Simulation summary

Calculations on gaseous MoCl3(NCMe)⁻ (triplet, rearranged, anion of: (acetonitrile)trichloromolybdenum) with B2GP-PLYP-D3(BJ)//ωB97X-D3(BJ) yield a quintet–triplet electronic energy gap (EQ − ET) of 0.36 eV.